First-principles data

compound; space group; functional; result
tetragonal TlLa4Te3; I4/mmm, no. 139; r²SCAN+rVV10; formation energy -1.55 eV/atom
zinc-blende GeC; -; r2SCAN; volume 11.9 Å³/atom